{"compound": "MgLa₂Sn₈", "space_group": "P4/mmm, No. 123", "system": "neutral V_Sn defect (site 2 of 3), cell size N_atoms = 33", "method": "r2SCAN meta-GGA", "density of states within about 0.4 eV of the Fermi level [states/eV per atom]": 0.516}
{"compound": "Ba₂SnBi₂", "space_group": "P4/mbm, No. 127", "system": "neutral V_Sn defect, cell size N_atoms = 30", "method": "r2SCAN meta-GGA", "mean outward shift of the defect site's first shell of neighbours [Å]": -0.076, "largest shift of a host atom [Å]": 0.142}
{"compound": "(110) Pt₃Sb₂ surface", "space_group": "Ibam, No. 72", "system": "film 16.7 angstroms in thickness", "method": "r2SCAN meta-GGA", "work function [eV]": 4.6}
{"compound": "Sn4S7O", "space_group": "R3m", "method": "HSE06 hybrid DFT", "theoretical band gap [eV]": 1.9}
{"compound": "RhCu2Al3", "space_group": "P4/mmm", "method": "TM", "density of states within about 0.2 eV of the Fermi level [states/eV per atom]": 0.361}
{"compound": "ilmenite-type nickel titanate", "system": "Al_Ti defect, 1 out of 8", "method": "DFT (PBEsol)", "remark": "not the ground state", "substitution energy [eV]": 1.8}
{"compound": "wolframite-type ScNbO4", "space_group": "P2/c", "system": "Hf substituting for Nb, 1 in 4", "method": "HSE06 hybrid DFT", "remark": "doubtful: it includes the strain energy of another functional's geometry", "substitution energy [eV]": 1.3}
{"compound": "(100) Mg₂MnSe₃ surface", "space_group": "Imm2, No. 44", "system": "film 8.4 angstroms in thickness", "method": "HSE06 hybrid DFT", "remark": "not the ground state", "largest spin moment on one atom [μB]": 4.517}
{"compound": "CaIn₂Bi₂", "space_group": "P6₃/mmc, No. 194", "system": "La_Ca defect, 1 out of 6", "method": "DFT (PBEsol)", "remark": "doubtful", "substitution energy [eV]": 0.0}
{"compound": "Mg5VRh6", "space_group": "Cmmm", "system": "(010) surface, 19.4 Å film", "method": "vdW-DF-C09", "work function [eV]": 3.7}
{"compound": "(110) Ti₂NbIn surface", "space_group": "Fm3̄m, No. 225", "system": "film 11.6 angstroms in thickness", "method": "vdW-DF-cx", "theoretical band gap [eV]": 0.0}
{"compound": "γ-MoC", "space_group": "P-6m2", "system": "Sn substituting for Mo, 1 in 18", "method": "r2SCAN meta-GGA", "lattice constant a [Å]": 2.930, "lattice constant c [Å]": 2.824, "mean distance from the doped site to its 6 nearest neighbours [Å]": 2.338, "change in volume per atom [%]": 1.497}
{"compound": "NbRhCu4", "space_group": "F-43m", "system": "neutral Cu vacancy, 24-atom cell, from the pure elements", "method": "AM05", "remark": "doubtful: it includes the strain energy of another functional's geometry", "formation energy [eV]": 1.1}
{"compound": "(101) Ca₃Ga₂O₆ surface", "space_group": "I4/mmm, No. 139", "system": "film 11.1 angstroms in thickness", "method": "HSE06 hybrid DFT", "surface energy [J/m2]": 0.7}
{"compound": "CrPd3Au2", "space_group": "P2/m", "system": "Ti substituting for Cr, 1 in 4", "method": "DFT (PBEsol)", "substitution energy [eV]": -2.5}
{"compound": "(100) MoRu surface", "space_group": "C2, No. 5", "system": "film 3.5 angstroms in thickness", "method": "vdW-DF-cx", "theoretical band gap [eV]": 0.0, "lab value": "bulk Mo0.5Ru0.5 (alloy): band gap 0 eV (a metal, no gap)"}
{"compound": "(101̄0) ScAgSn surface", "space_group": "P6₃mc, No. 186", "system": "film 15.8 angstroms in thickness", "method": "DFT-LDA", "remark": "doubtful: it includes the strain energy of another functional's geometry", "surface energy [J/m2]": 1.6}
{"compound": "TiAgAl₂", "space_group": "I4̄m2, No. 119", "system": "neutral Al_Ag defect, cell size N_atoms = 36", "method": "HSEsol", "density of states within about 0.4 eV of the Fermi level [states/eV per atom]": 0.595}
{"compound": "Ta₂W₃S₁₀", "space_group": "Cm, No. 8", "system": "freestanding sheet, layer count 1", "method": "r2SCAN+D3(BJ)", "density of states within about 0.2 eV of the Fermi level [states/eV per atom]": 0.301}
{"compound": "double perovskite Sr₂IrCuO₆", "method": "DFT (PBEsol)", "remark": "not the ground state", "formation energy [eV/atom]": -1.7}
{"compound": "Ca₃PtAl₃Sn₂", "system": "film with its surfaces parallel to the (101̄0) planes, around 12 Å in thickness, indices relative to the ordered structure's axes, outermost Ca exchanged for Li", "method": "DFT (PBEsol)", "work function [eV]": 4.2}
{"compound": "RuSn₂", "space_group": "I4/mcm, No. 140", "system": "Mg_Sn defect, 1 out of 16", "method": "r2SCAN+SOC", "density of states within about 0.4 eV of the Fermi level [states/eV per atom]": 0.652}
{"compound": "Ba2LuBiO6", "space_group": "C2/m", "system": "Si substituting for Bi, 1 in 4", "method": "r2SCAN meta-GGA", "lattice constant a [Å]": 10.32, "lattice constant b [Å]": 5.955, "lattice constant c [Å]": 5.978, "mean distance from the doped site to its 6 nearest neighbours [Å]": 1.856, "change in volume per atom [%]": -3.389}
{"compound": "(110) ZrAg₅ surface", "space_group": "C2/m, No. 12", "system": "film 11.0 angstroms in thickness", "method": "SCAN+rVV10", "remark": "doubtful: it includes the strain energy of another functional's geometry", "surface energy [J/m2]": 1.6}
{"compound": "CrPt₆In", "space_group": "P4/mmm, No. 123", "system": "Pb_In defect, 1 out of 4", "method": "PBEsol+DMFT", "largest lasting moment of a d shell in the paramagnet [μB]": 3.558, "largest instantaneous moment of a d shell [μB]": 3.794}
{"compound": "Y₂Cu₃Zn₄Al", "space_group": "P4̄m2, No. 115", "system": "Ga_Al defect, 1 out of 4", "method": "r2SCAN meta-GGA", "substitution energy [eV]": -0.1}
{"compound": "InGa₃P₃As", "space_group": "R3m, No. 160", "system": "Sb_As defect, 1 out of 4", "method": "r2SCAN meta-GGA", "substitution energy [eV]": 1.2}
{"compound": "InAl₃P₄", "space_group": "R3m, No. 160", "system": "neutral V_P defect (site 2 of 4), cell size N_atoms = 32", "method": "optB86b-vdW", "remark": "doubtful", "net spin moment of the cell [μB]": 0.305, "largest spin moment on one atom [μB]": 0.016}
{"compound": "Sc₃MoO₆", "space_group": "R3̄, No. 148", "method": "HSE06 hybrid DFT", "theoretical widest gap near the Fermi level [eV]": 2.761, "theoretical gap between filled and empty levels [eV]": 2.761, "largest spin moment on one atom [μB]": 1.930}
{"compound": "(100) Ga₂BN₂P surface", "space_group": "Imm2, No. 44", "system": "film 8.0 angstroms in thickness", "method": "r2SCAN+rVV10", "surface energy [J/m2]": 1.5}
{"compound": "NbW", "space_group": "P4/nmm, No. 129", "system": "neutral Nb_W defect, supercell size: 32 atoms, chemical potential limit: W-rich", "method": "HSE06 hybrid DFT", "remark": "doubtful: it includes the strain energy of another functional's geometry", "formation energy [eV]": 0.2}
{"compound": "Hg₆TeSSe₄", "space_group": "Cm, No. 8", "method": "SOGGA", "bulk modulus [GPa]": 52}